Computed values

With r2SCAN, we obtain for Cs2Rb4Au6SbAs3 (Pm) (remark: doubtful: it includes the strain energy of another functional's geometry) an energy of formation of -0.60 eV per atom. With r2SCAN, we obtain for a neutral missing Mg atom (v(Mg)) in Mg₂BaP₂ (I4/mmm, tetragonal) (45-atom cell, from the pure elements) a defect formation energy of 3.44 eV. Calculations on PbHgSr (11-20) (P6₃mc, hexagonal) (5.0 Å film) with r2SCAN yield a mean distance to the nearest neighbour of 3.050 Å, a distance between the film's outermost nuclei of 2.804 Å and a shortest distance between two atoms of 3.024 Å. With WC, we obtain for Cu substituting for Ge in thortveitite-type In2Ge2O7 (C2/m) (1 in 6) (remark: doubtful) a calculated widest gap near the Fermi level of 0.959 eV. As measured, undoped In2Ge2O7 (C2/m) has a band gap of 4.43 eV. With LDA, we obtain for LaBaTe₂ (R-3m, rhombohedral) (remark: doubtful) a density of states within about 0.4 eV of the Fermi level of 0.505 states/eV per atom. With r2SCAN+D3(BJ)-ATM, we obtain for NbZr₂HfN₄ (P4/mmm, tetragonal) a density of states within about 0.2 eV of the Fermi level of 0.312 states/eV per atom. With PET-OMat-S (machine-learned potential), we obtain for Ag4PtCu3 (C2/m) a bulk modulus of 121 GPa. Calculations on In₃RhIr₂Mg₃ (10-10) (P-62m, hexagonal) (13.2 Å film) with r2SCAN yield a surface energy of 1.35 J/m². Calculations on an Al atom occupying a C lattice site (Al(C)) in RhBa₃C₃N₃ (P6₃/m, hexagonal) (1 in 12) with r2SCAN+D3(BJ) yield a substitution energy of 1.76 eV. Calculations on CdSe (Pmmn) with r2SCAN-L yield a calculated band gap of 0.95 eV. In the lab, CdSe (hexagonal, P63mc) shows a band gap of 1.74 eV. With PBEsol+D3, we obtain for Ga₄InPAs₄ (0 1 0) (Imm2, orthorhombic) (8.1 Å film) an ionization potential of 4.90 eV. Calculations on NiCr₂B₂ (Immm, orthorhombic) with TM yield a density of states within about 0.2 eV of the Fermi level of 0.564 states/eV per atom. Calculations on ZnAg₂La (11-20) (R-3m, rhombohedral) (11.4 Å film) with PET-OMat-S (machine-learned potential) yield a surface energy of 0.78 J/m². Calculations on AlB2-type yttrium diboride with r2SCAN yield a density of states within about 0.4 eV of the Fermi level of 0.292 states/eV per atom. With rVV10, we obtain for a P atom occupying a S lattice site (P(S)) (site 2 of 5) in MoW₂S₅Te (P3m1, trigonal) (1 in 20) a substitution energy of 1.49 eV. Calculations on the (100) surface of Cs2MoOF5 (I4mm) (9.7 Å film) with r2SCAN+D3(BJ) yield a largest spin moment on one atom of 0.522 μB.